First-principles data

At the r2SCAN level, MnCu2P2 (space group P-4m2) shows a calculated band gap of 0.0 eV.
At the HSE06 level, monoclinic ordered Ge0.5Si2.5P2 (space group C2/m) shows a calculated band gap of 1.4 eV.
At the r2SCAN level, monoclinic Y2Co3Si5 (space group C2/c) shows a calculated band gap of 0.0 eV.
At the GW (G0W0 from r²SCAN) level, monoclinic PdSeO4 (space group C2/c) (start: r²SCAN) shows a calculated band gap of 3.4 eV.
At the PBEsol level, CaMg2Si3 (space group P6/mmm) shows a calculated band gap of 0.0 eV.
According to HSE06, KOCN (space group R-3m) has a calculated band gap of 5.7 eV.
According to HSE06, orthorhombic Pr3Ga5O12 (space group Pmc21) (remark: 4f levels left out) has a calculated band gap of 3.9 eV.
According to HSE06, NaLaSiO4 (space group Pnma) has a calculated band gap of 5.7 eV.
According to HSE06, CsAgSnF6 (space group P312) has a calculated band gap of 4.6 eV.
According to HSE06, orthorhombic K2Li2TiSe4 (space group C222) has a calculated band gap of 2.5 eV.
According to HSE06, tetragonal AgIn3As2Se2 (space group P-4m2) has a calculated band gap of 0.5 eV.
According to HSE06, tetragonal LiInSi2As4 (space group I-4) has a calculated band gap of 1.7 eV.
At the r²SCAN+rVV10 level, Ge3Ir2Te3 (space group R-3) shows a calculated band gap of 0.5 eV.
According to r²SCAN+rVV10, PbBi2HgTe4 (space group R-3m) has a calculated band gap of 0.4 eV.
At the r²SCAN+rVV10 level, monoclinic CuZnSn3P5 (space group P21) shows a calculated band gap of 0.6 eV.
According to r²SCAN+rVV10, La(BF4)F2 (space group P21) has a calculated band gap of 6.6 eV.
According to HSE06, orthorhombic ZrPtGe (space group Pnma) has a calculated band gap of 0.0 eV.
At the r2SCAN level, L12 Fe3Ge shows a calculated band gap of 0.0 eV.
At the PBEsol level, Cd(IO3)2 (space group P1) shows a calculated band gap of 3.1 eV.
According to HSE06, trigonal Li4CaSn4Te7 (space group P-3m1) has a calculated band gap of 1.0 eV.
According to HSE06, orthorhombic CsRbPdC2 (space group Pmn21) has a calculated band gap of 2.5 eV.
At the HSE06 level, Ca2MgWO6 (space group R-3) shows a calculated band gap of 4.9 eV.
At the r2SCAN level, Na2Lu2B2TeO10 (space group P21/c) shows a calculated band gap of 3.8 eV.
According to HSE06, tetragonal CsCuMnTe2 (space group I-4m2) has a calculated band gap of 2.4 eV.